Computed values

Compound & System & Theory & Remark & Result \\
\hline
interstitial O₂ in amorphous In-Ga-O (In:Ga = 1:1) & at a site beside a void where it rests at charge 0 as a triplet O2 molecule, with O bonded to no metal, and O bonded to no metal & HSE06 (relaxed in HSE06) & a learned potential made the glass; not checked against measurements, and a related check on crystals missed; one site in one model; includes a lasting rearrangement of the glass & effective electron correlation energy (U) -0.76 eV \\
am-InGaZnO₄ & O atom (of a hydroxyl; neighbours Ga at 1.91 Å (which has 5 O), In at 2.27 Å (6 O), In at 2.57 Å (6 O); H at 0.982 Å; 0.98 Å from the defect) at interstitial H (charge +1; as a hydroxyl; nearest metals Ga at 2.4 Å, In at 2.5 Å, In at 2.7 Å, In at 2.9 Å and In at 3.0 Å), 1 eV broadening, energy scale calibrated to ZnO's measured peak & r2SCAN with half a core hole & such values missed their lab check; a learned potential made the glass & O K-edge absorption onset at a cross section of 0.25 Mb 533.42 eV; O K-edge XAS centroid (528–548 eV) 540.17 eV; E_peak (O K-edge XAS, peak 1 of 3) 535.7 eV; O K-edge absorption peak energy (2nd of 3 peaks) 539.7 eV; O K-edge XANES peak position (peak 3 of 3) 543.9 eV \\